Calculated properties

Task: estimate the a collision-limit estimate on ωB97M-V//PBE0-D3(BJ) with Lindemann falloff result for the gas-phase reaction CH2CHCHCCH2 → CH2CHCCCH2 + H (remark: not checked against measurements).
Answer: lg(k_upper / s⁻¹) at 300 °C, 100 Pa of N2 -15.9

Task: estimate the ωB97X-D3(BJ) result for gaseous Ta(NMe2)4⁻ (singlet, anion of: tetrakis(dimethylamido)tantalum) (remark: the ion is at best metastable).
Answer: net Hirshfeld charge on the Ta atom 0.34 e and Hirshfeld partial charge on each N(CH3)2 ligand -0.34 e

Q: What does r2SCAN+rVV10//rev-vdW-DF2 give for WO2I surface species on an WSi2(112) slab (tetragonal, Si-terminated) (remark: the same calculation in rev-vdW-DF2 missed its lab check on binding energies)?
A: The harmonic ΔG_ads at 200 °C, 10 Pa is -3.94 eV, the harmonic ΔG_ads at 300 °C, 10 Pa is -3.63 eV and the harmonic ΔG_ads at 400 °C, 10 Pa is -3.32 eV.

Q: What does r2SCAN+rVV10 give for a free-standing (010) film of 6 cation layers cut from monoclinic (P21/c) ZrO2 (with 2 × (O replaced by NH) on each face per 27 Å² cell) (remark: not checked against measurements)?
A: The mean cation q_Bader (cation layer 1 from the surface, two-face average) is 2.56 e, the mean cation q_Bader (cation layer 2 from the surface, two-face average) is 2.63 e and the mean cation q_Bader (cation layer 3 from the surface, two-face average) is 2.67 e.

Q: What does r2SCAN with HSE06 band edges give for an Al interstitial in zinc-blende GaP [F-43m] (best-case growth conditions for incorporation, μ_Al = -0.44 eV with the elemental standard state as zero) (remark: a lower state may be missing; the defect may not keep this charge in a larger cell; not checked against measurements)?
A: The charge-state -2 formation energy (E_F at the VB maximum) is 9.57 eV.

Task: estimate the r2SCAN+rVV10 result for a C atom (bonded to 3 H and Ga; one of 2 alike) of gaseous chlorodimethylgallium (GaMe2Cl) (in the isolated-molecule limit).
Answer: bond length d(C-H) 1.09 Å and bond length d(C-Ga) 1.94 Å

Q: What does r2SCAN give for Na replacing C in zinc-blende SiC (q = +3, with off-site relaxation of the sodium atom) (remark: rough, as an atom is too loosely held to be harmonic)?
A: The Na–C bond-stretching force constant (closest C atom among the neighbours of Na and of its original site) is 3.1 eV/Å², the Na–Si bond-stretching force constant (closest Si atom among the neighbours of Na and of its original site) is 8.1 eV/Å², the k_stretch(Na–Si) for the 2nd–3rd nearest Si neighbouring Na or its starting site is 7.8 eV/Å², the k_stretch(Na–C) for the 2nd–3rd nearest C neighbouring Na or its starting site is 2.4 eV/Å² and the k_stretch(Na–Si) for the 4th closest Si to Na among those adjacent to it or to its initial site is 1.6 eV/Å².

Q: What does one-shot HSE06 on r2SCAN+rVV10 orbitals and geometries give for a free-standing (001) film of 6 cation layers cut from monoclinic (P21/c) Hf0.5Zr0.5O2 (Hf and Zr in alternate planes, with 3 H2O taken up on each face per 27 Å² cell) (remark: not checked against measurements; some molecules are loosely bound and turn easily; sensitive to the arrangement of H; the k-mesh can miss a band edge)?
A: The EA (bulk band edge, higher-vacuum-level surface) is 1.20 eV and the electron affinity χ of the lower-E_vac face, referenced to the bulk conduction band minimum is 0.95 eV.

Q: What does r2SCAN-D4//PBE0-D3(BJ) give for the gas-phase reaction Ir(Me-amd)(cod) + NH3 → Ir(NH2)(cod) + HMe-amd (Me-amd: N,N'-dimethylacetamidinato, cod: 1,5-cyclooctadiene) (remark: not checked against measurements; the saddle lies below the separated products; the reactants first form a complex; the barrier from the reactants' complex may be much higher)?
A: The enthalpy of activation at 298 K (one step, relative to separated reactants) is -21.1 kJ/mol.

Q: What does optB88-vdW//r2SCAN+rVV10 give for the reaction O-[C6H11]* + MoO2Cl2 → O-MoOCl2(O[C6H11])* at a full inhibitor layer of 3-hexyne (bound by hexyne + H* → C6H11*; 2.5 per nm²) on a-HfO2 with a surface OH coverage of 6.7 per nm² (1.19 nm² surface unit cell) (remark: not checked against measurements; one patch of a glass that a learned potential made)?
A: The ΔE_rxn (separated reactants → adsorbed products) is -1.26 eV.

Q: What does PBEsol (partly with r2SCAN force constants) + T-matrix and Boltzmann transport give for Sb replacing As in cubic InAs [F-43m] (N_defect = 1E+20 cm-3, zero defect charge) (remark: the same calculation in r2SCAN missed its lab check; the host's gap nearly or wholly closes in this functional)?
A: The lattice thermal conductivity reduction at 300 K is 19 % and the thermal resistivity increment ΔW (300 K) is 11 m K/kW.

Q: What does PBEsol give for the band of the O-H stretch of hydrogen-bonded OH bonded to Si (the lower in wavenumber of 2 such; one mode per cell) at the reacting site after the step O-H* + HfCp(NMe2)3 → O-Hf(C5H5)(NMe2)2* + HNMe2 on α-cristobalite SiO2(101) with a single-silanol density of 4.9 nm⁻² (1.6 nm² supercell) (remark: not checked against measurements; the product may have lower forms)?
A: The infrared band strength per cell for out-of-plane polarisation is 850 km/mol.

Q: What does r2SCAN+rVV10 give for the etch step F2(g) → 2 F (each on 1 Ge) (F2 breaking its F-F bond) on adsorbate-free Ge(100)-p(2×2) with tilted Ge–Ge dimers (1.28 nm² supercell) (remark: its k-points omit Γ, so the gap may be too wide)?
A: The energy of the highest occupied state of the initial slab, referenced to vacuum is -4.99 eV and the vacuum-referenced lowest unoccupied eigenvalue of the slab prior to the step is -4.58 eV.

Q: What does CCSD(T)//ωB97X-D3(BJ) give for the gas-phase protolysis Si(CH3)3(N(CH3)2) + HCOOH → Si(CH3)3(OCHO) + HN(CH3)2?
A: The heat of reaction ΔH at 298 K is -49.6 kJ/mol.

Task: estimate the RPBE + dilute-defect thermodynamics result for platinum silicide (Pt2Si) [I4/mmm] (Si-rich by 0.2 at.%) (remark: the same calculation in r2SCAN missed its lab check on diffusion in compounds; a lower path may exist).
Answer: effective diffusion activation energy, Si vacancy mechanism, c direction, 300 °C, including vacancy formation and migration 6.21 eV, Arrhenius activation energy of D_c for the Pt antisite-vacancy pair at 300 °C, including defect formation and migration 10.26 eV, Arrhenius activation energy of D_c for the Si antisite-vacancy pair at 300 °C, including defect formation and migration 0.96 eV, effective activation energy for divacancy-mediated diffusion along the c axis at 300 °C (formation + migration) 4.17 eV and effective diffusion activation energy, interstitial Si, c direction, 300 °C, including formation and migration contributions 2.45 eV

Q: What does r2SCAN+rVV10 give for the reaction Si-H + H2S → Si-SH + H2 of one molecule with one Si-H bond in hydrogenated amorphous silicon nitride (SiN:H) with 20% H (modelled as Si44N62H26) (at one 1.48 Å bond picked for a low product, with the attacked Si bonded to 1 H and 3 N, and the leaving H to 1 Si, at the transition state) (remark: the glass is a bond-switching model)?
A: The attacked-Si Bader charge is 2.91 e, the Bader effective charge of the departing H atom is -0.58 e, the Bader charge q of the S from the incoming molecule is -0.33 e and the AIM charge on the hydrogen atom being transferred is 0.22 e.

Task: estimate the PBEsol + spin-orbit coupling + Landauer transport result for the asymmetric 40.5° grain boundary (5 -14 3)/(-5 -13 6) (Σ23) in fcc Ir (remark: the same calculation in r2SCAN missed its lab check).
Answer: area-normalized resistance 0.697 fΩ m², mean reflection coefficient for electrons arriving from the (5 -14 3) grain 57.6 %, mean reflection coefficient for electrons arriving from the (-5 -13 6) grain 57.1 % and Landauer conductance per unit area 0.8233 ×10¹⁵ S/m²

Task: estimate the transition-state theory on rev-vdW-DF2//r2SCAN+rVV10 result for the reaction [C4H12NSi]* + Mo(C6H6)2 → [C4H12NSi]Mo(C6H6)* + C6H6 at a full inhibitor layer of bis(dimethylamino)dimethylsilane (bound by SiMe2(NMe2)2 + H* → SiC4H12N* + C2H7N; 1.8 per nm²), less one molecule per cell, on a-Al2O3 with a surface OH coverage of 7.2 per nm² (1.11 nm² supercell, gas pressure 10 Pa) (remark: not checked against measurements; an unconfirmed saddle; one patch of a glass that a learned potential made; the slab has a lower form; with estimated vibrations).
Answer: log10[k(250 °C)/s⁻¹] for the adsorbed precursor state reacting -14.3

Task: estimate the r2SCAN+rVV10 result for one sodium atom on an unsupported hexagonal BN monolayer with a 21.8° tilt boundary of five- and seven-membered rings, with B-B bonds (adsorption from the upper side, relaxed).
Answer: Bader charge of Na 0.54 e, Hirshfeld moment on Na 0.43 μB, N↑ − N↓ 1 μB, shortest sodium–nitrogen distance 2.73 Å and shortest sodium–boron distance 2.80 Å

Q: What does B2GP-PLYP-D3(BJ)//ωB97X-D3(BJ) give for the dissociative attachment of a free electron to SiHCl2I (gas phase, products SiHCl2⁻ and I) (remark: not checked against measurements)?
A: The thermochemical threshold at 0 K is 0.87 eV.

Q: What does r2SCAN+rVV10 give for the reaction Cu* + TMEDA(g) → Cu(TMEDA)* (TMEDA = tetramethylethylenediamine) at a top Cu atom (originally bonded to 4 Cl) on CuCl2(001) facet (surface unit cell of 1.67 nm²) (remark: not checked against measurements; a lower magnetic state may exist; a state may be metastable)?
A: The energy of reaction for ligand uptake is -0.80 eV.

Task: estimate the RPBE//r2SCAN+rVV10 result for the reaction Si-H* + AlMe3 → Si-AlMe2* + CH4 (ligand exchange on a hydrogen-ended surface) on Si0.5Ge0.5 (100) (2x1, H termination, 1 H/dimer atom) (surface cell area 1.22 nm²) (remark: not checked against measurements; one random arrangement of the alloy).
Answer: pre-reaction adsorption energy, negative when bound 0.24 eV, reaction energy ΔE, separated reactants → separated products -0.44 eV, reaction energy from separated reactants to adsorbed products, before desorption -0.23 eV and energy required to desorb the gaseous product -0.22 eV

Task: estimate the optB88-vdW//rev-vdW-DF2 result for the elementary reaction TaNI2* + H* → TaNI* + HI* on ε-TaN(10-11) with N termination (remark: the same calculation in rev-vdW-DF2 missed its lab check; only an estimate, as no saddle converged).
Answer: reaction barrier referenced to the separately adsorbed reactants 2.54 eV

Task: estimate the LAK on r2SCAN geometries result for a Zn atom (bonded to 4 O; 2.88 Å from the defect) at an O vacancy (charge +2; the missing O was bonded to 2 In and 2 Zn; nearest metals Zn at 1.8 Å, In at 2.3 Å, Zn at 2.9 Å, In at 2.9 Å and Zn at 3.2 Å) in amorphous In-Ga-Zn-O (In:Ga:Zn = 2:1:2) (remark: such values missed their lab check; a learned potential made the glass).
Answer: electric quadrupole interaction constant C_Q(⁶⁷Zn) -14.5 MHz